| compound | space group | theory | remark | relaxation-time-normalized electrical conductivity of the undoped crystal parallel to the a axis at 600 K [×10¹⁸ per Ω m s] | relaxation-time-normalized electrical conductivity of the undoped crystal parallel to the a axis at 900 K [×10¹⁸ per Ω m s] | σc/τ (undoped, 600 K) [×10¹⁸ per Ω m s] | σc/τ (undoped, 900 K) [×10¹⁸ per Ω m s] |
|---|---|---|---|---|---|---|---|
| Sn₂BeMgAs₄ | I4̄, tetragonal | r²SCAN + spin-orbit coupling | The undoped crystal's own electrons and holes change the coefficient by 10 μV/K or more up to 10¹⁸ per cm³ at 900 K, and the second set's often at heavier doping and lower temperature too. Those values hang on the gap, and on giving electrons and holes the same relaxation time. r2SCAN usually makes a gap too narrow. HSE06 gives these bands a gap of 1.20 eV | 0.0015 | 0.046 | 0.00090 | 0.027 |